Q: What does r2SCAN+rVV10 give for Ti2SbSe2 (R-3m) (remark: metallic, and in good metals electrons carry most of the heat)?
A: The K/G is 1.96, the speed of sound (longitudinal) is 3.55 km s⁻¹, the transverse sound velocity is 1.95 km s⁻¹, the average sound velocity is 2.18 km s⁻¹, the Θ_D is 230 K and the amorphous limit of the lattice thermal conductivity is 0.52 W/m-K.